DFT results

RuZr2N [Immm] by MACE-MPA-0 (machine-learned potential) (remark: without LO-TO splitting) → top zone-centre optical mode 520 cm-1